{"formula": "bare Rh(111)", "case": "surface Rh atom (bonded to 9 Rh, and to C and 2 Co of the adsorbate; 0.1 Å above the adsorbate-free surface's top heavy atom) beside intact adsorbed dicobalt hexacarbonyl tert-butylacetylene, coverage 1.01 per nm²", "xc": "r²SCAN+rVV10", "remark": "partly dissociated, with a bond stretched by over 18%; at best metastable, as a reacted form is lower", "shortest Rh-Rh bond distance [angstrom]": 2.68, "longest Rh–Rh bond [angstrom]": 2.75, "d(Rh–C_ads) [angstrom]": 2.01, "length of the shortest rhodium–cobalt bond to the adsorbate [angstrom]": 2.59, "maximum bond length r_max(Rh–Co_ads) [angstrom]": 2.71}